First-principles data

formula	symmetry	method	main component V_zz of the EFG tensor at Pt [×10²¹ V/m²]	η_Q(Pt)
Sc2MgPt4Ga	No. 123	DFT-r2SCAN	-11.8	0.74